oxygen vacancy with incorporated nitrogen near the interface between amorphous SiO2 and the amorphous InGaZnO4 beneath it, depth in a-InGaZnO4 = 3.1 Å, relative to interface 2; HISS (remark: one site in one model; not checked against measurements); binding energy (positive if bound) relative to a free N atom (charge +1 before and after): 3.13 eV; binding energy (positive if bound) relative to a free N atom (charge 0 before and after): 3.83 eV; binding energy (positive if bound) relative to a free N atom (Fermi level at the CBM of amorphous InGaZnO4): 4.87 eV
oxygen vacancy with incorporated nitrogen near the interface between amorphous Al2O3 and the amorphous InGaZnO4 beneath it, depth in a-Al2O3 = 1.4 Å, relative to interface 2; HISS (remark: one site in one model; a nearby site is lower; a lower state of another sort isn't counted; a lower structure may be missing; the passivant doesn't stay bonded at the defect; includes a wider rearrangement of the stack; an unsure charge correction; not checked against measurements); binding energy (positive if bound) relative to a free N atom (Fermi level at the VBM of amorphous InGaZnO4): 8.36 eV; binding energy (positive if bound) relative to a free N atom (Fermi level at mid-gap of amorphous InGaZnO4): 3.10 eV